YSc$_{6}$GaN$_{8}$ [Pmm2], P on the N site (site 4 of 8), 1 in 16 by HSE06 hybrid DFT -> substitution energy 3.46 eV
Na$_{2}$H$_{4}$NiSe$_{2}$O$_{10}$ [P$\bar{1}$], Te on the Se site, 1 in 4 by r2SCAN meta-GGA (remark: doubtful: the cell isn't fully relaxed) -> substitution energy -0.08 eV
alpha-silver aluminate, As on the Al site, 1 in 16 by TM (remark: doubtful: it includes the strain energy of another functional's geometry) -> substitution energy 6.50 eV
ordered Cd$_{0.2}$Hg$_{0.4}$Zn$_{0.4}$Te [P1], Sn on the Zn site (site 2 of 2), 1 in 6 by r2SCAN meta-GGA -> substitution energy 1.18 eV
TiV5 [C2/m], Hf substituting for Ti, 1 in 4 by MS-PBEl (remark: doubtful: it includes the strain energy of another functional's geometry) -> substitution energy 0.37 eV
ordered Cd$_{0.5}$Zn$_{0.5}$Te [C2], Al on the Cd site (site 2 of 3), 1 in 9 by HSE06 hybrid DFT (remark: doubtful) -> substitution energy 1.29 eV
ordered Mg$_{0.5}$Zn$_{0.5}$O [P2/m], Se on the O site (next to 4 Mg and 2 Zn), 1 in 16 by r2SCAN meta-GGA (remark: doubtful) -> substitution energy 6.26 eV
Hf$_{2}$Ni$_{9}$As [P4/mmm], Mo on the Hf site, 1 in 8 by GGA-PBEsol -> substitution energy 2.27 eV
tin ditelluride [P6$_{3}$mc], I on the Te site (site 1 of 2), 1 in 16 by r2SCAN meta-GGA (remark: doubtful: it includes the strain energy of another functional's geometry) -> substitution energy -0.82 eV
GeSi13 [Cm], As substituting for Si (site 7 of 7), 1 in 65 by vdW-DF2 (remark: doubtful: it includes the strain energy of another functional's geometry) -> substitution energy 0.94 eV
CsRb4Br5 [Immm], Ba substituting for Rb (site 2 of 2), 1 in 12 by PET-OMat-S (machine-learned potential) -> substitution energy -0.01 eV
orthorhombic vanadium titanium molybdenum oxide (V2TiMoO8) [Cmm2], N-for-O substitution (site 3 of 4), 1 in 16 by HSE06 hybrid DFT (remark: doubtful: it includes the strain energy of another functional's geometry) -> substitution energy 3.79 eV
NiAs-type aluminum phosphide, Mo on the Al site, 1 in 24 by BLYP (remark: doubtful: it includes the strain energy of another functional's geometry) -> substitution energy 0.93 eV
NiAl$_{7}$ [Fm$\bar{3}$m], Si on the Al site (next to 12 Al), 1 in 28 by r2SCAN meta-GGA -> substitution energy 0.30 eV
La2Ir4CuP3 [P-4m2], Lu substituting for La, 1 in 6 by r2SCAN-L (remark: doubtful: it includes the strain energy of another functional's geometry) -> substitution energy 0.56 eV
YSc$_{5}$AlN$_{7}$ [Cm], C on the N site (site 2 of 7), 1 in 14 by SCAN+rVV10 (remark: doubtful: it includes the strain energy of another functional's geometry) -> substitution energy 4.08 eV
ordered Mg$_{0.25}$Hg$_{0.25}$Zn$_{0.5}$Te [I$\bar{4}$], B on the Zn site (site 1 of 2), 1 in 8 by GGA-PBEsol (remark: doubtful) -> substitution energy 2.58 eV
Ta7Ir6 [R-3m], Zr substituting for Ta (15-fold site), 1 in 28 by MACE-MPA-0 (machine-learned potential) -> substitution energy -0.50 eV
MgCd7SSe7 [P3m1], Al substituting for Cd (site 6 of 7), 1 in 21 by r2SCAN+SOC (remark: doubtful: it includes the strain energy of another functional's geometry) -> substitution energy 0.49 eV
Ca$_{3}$Ag$_{2}$Ge$_{4}$ [C2/m], Sb on the Ge site (3-fold site), 1 in 12 by r2SCAN meta-GGA -> substitution energy -0.29 eV
Ca$_{3}$GaO [Pm$\bar{3}$m], Pb on the Ga site, 1 in 7 by r2SCAN+SOC (remark: doubtful: it includes the strain energy of another functional's geometry) -> substitution energy -1.20 eV
Rh$_{2}$Pd [P$\bar{3}$m1], Ag on the Pd site, 1 in 9 by HSE06 hybrid DFT -> substitution energy 0.42 eV
Ag$_{6}$GeSO$_{8}$ [I4$_{1}$/amd], Pb on the Ag site (4-fold site), 1 in 12 by HSE06 hybrid DFT (remark: doubtful: it includes the strain energy of another functional's geometry) -> substitution energy -1.18 eV
Mg$_{2}$AuAg [Fm$\bar{3}$m], Cd on the Mg site, 1 in 16 by HSE06 hybrid DFT (remark: doubtful: it includes the strain energy of another functional's geometry) -> substitution energy 0.44 eV